Computed values

tetragonal (P42/nmc) HfO2 with Ca on 6.25% of the cation sites and compensating vacancies on 3.12% of the O sites (clamped to the polar phase's (001) plane at -2% biaxial strain, in its own lowest orientation, one quasi-random Hf30Ca2O62 cell) was studied in PBEsol (remark: the same calculation in r2SCAN+rVV10 missed its lab check; the tetragonal cell is distorted, and is tetragonal only on average), where its energy relative to the polar Pca21 film equals -7.6 meV per formula unit.